Calculated properties

When Cu_Al at the Σ3 (111)[1-10] STGB in CsCl-type RuAl (solute concentration at the boundary of 1 atom/0.62 nm²) is calculated with r2SCAN meta-GGA (remark: not checked against measurements), the segregation energy at the most stable site, relative to a substitutional site in bulk RuAl (negative = favorable segregation) is -0.65 eV.